{"formula": "BaHgTe", "sg": "P4/nmm", "xc": "r2SCAN+rVV10", "theoretical density [g/cm^3]": 6.99, "atomisation energy per atom [eV per atom]": 3.10}